DFT results

crystal, space group, case, theory, remark, lattice thermal conductivity (LTC) at T = 200 K [W m-1 K-1], lattice thermal conductivity (LTC) at T = 400 K [W m-1 K-1], lattice thermal conductivity (LTC) at T = 600 K [W m-1 K-1]
carbon, "Fd3̄m, cubic", "substitutional W dopant, charge -1, 1 unpaired electron, no free-carrier scattering, 1e20 defects/cm³", r²SCAN + T-matrix and Boltzmann transport, "this method missed its lab check on dopants that give free carriers; leaves out scattering by the defect's spin or reorientation; rough, as its electronic state depends on the k-points; the force constants are rough", 413, 376, 357
cubic boron nitride, -, "B-site Cu, charge -1, 1 unpaired electron, no free-carrier scattering, 1e20 defects/cm³", r²SCAN + T-matrix and Boltzmann transport, "this method missed its lab check on dopants that give free carriers; the defect's scattering is probably a little low; leaves out scattering by the defect's spin or reorientation; rough, as its electronic state depends on the k-points; the force constants are rough", 403, 244, 216
rutile SnO2, P42/mnm, "Be on Sn's site, charge -2, Be relaxed off the site, no free-carrier scattering, 1e20 defects/cm³, averaged over directions", r²SCAN + T-matrix and Boltzmann transport, this method missed its lab check on dopants that give free carriers; the defect's scattering is probably a little low, 38.5, 21.9, 15.6
ZnInGaO4, R3m, "Sb on Zn's site, ordered model, charge +2, 1 unpaired electron, no free-carrier scattering, 1e20 defects/cm³, averaged over directions", PBEsol (partly with r²SCAN force constants) + T-matrix and Boltzmann transport, "the same calculation in r2SCAN missed its lab check on dopants that give free carriers; the defect's scattering is probably a little low; leaves out scattering by the defect's spin or reorientation; the real, disordered material conducts heat much less well", 23.2, 11.7, 8.02
ZnTe, F-43m, "Si on Zn's site, neutral, Si relaxed off the site, like an interstitial beside a vacancy, 1e20 defects/cm³", r²SCAN + T-matrix and Boltzmann transport, this method missed its lab check, 13.6, 8.05, 5.60
aluminium antimonide, -, "Mg interstitial defect, charge +2, no free-carrier scattering, 1e20 defects/cm³", r²SCAN + T-matrix and Boltzmann transport, this method missed its lab check on dopants that give free carriers; the defect's scattering is probably a little low, 52.4, 28.4, 19.2
monoclinic HfO2, P21/c, "interstitial F, charge -1, no free-carrier scattering, 1e20 defects/cm³, averaged over directions", r²SCAN + T-matrix and Boltzmann transport, this method missed its lab check on dopants that give free carriers; the defect's scattering is probably a little low; the host's anharmonic force constants fit less well than usual, 15.1, 8.06, 5.69
baddeleyite (zirconium(IV) oxide), -, "Fe interstitial defect, charge +3, 3 unpaired electrons, no free-carrier scattering, 1e20 defects/cm³, averaged over directions", HSE06 (partly with r²SCAN force constants) + T-matrix and Boltzmann transport, the same calculation in r2SCAN missed its lab check on dopants that give free carriers; the defect's scattering is probably a little low; leaves out scattering by the defect's spin or reorientation; the host's anharmonic force constants fit less well than usual, 12.6, 6.87, 4.96
zinc-blende BP, F-43m, "interstitial Ti, charge +1, 3 unpaired electrons, no free-carrier scattering, 1e20 defects/cm³", PBEsol (partly with r²SCAN force constants) + T-matrix and Boltzmann transport, the same calculation in r2SCAN missed its lab check on dopants that give free carriers; leaves out scattering by the defect's spin or reorientation, 310, 146, 105
alpha-aluminum(III) oxide, -, "Al-site Zr, neutral, 1 unpaired electron, 1e20 defects/cm³, averaged over directions", PBEsol (partly with r²SCAN force constants) + T-matrix and Boltzmann transport, the same calculation in r2SCAN missed its lab check; leaves out scattering by the defect's spin or reorientation; sensitive to a small gap between the defect's levels, 39.6, 19.2, 13.3